{"formula": "a-InGaZnO4 (cooling rate 3 K/ps)", "case": "hydroxyl's O at interstitial H (charge -1; with two electrons trapped on metals)", "xc": "LAK ΔSCF on r2SCAN geometries", "remark": "a learned potential made the glass; some sites may ionize in a larger cell; some sites aren't minima in HSE06; most sites include a lasting rearrangement of the glass; most sites are probably less stable than at charge +1", "1-sigma scatter of the oxygen 1s core-electron binding energy shift (ΔCEBE) across 28 sites [eV]": 0.56}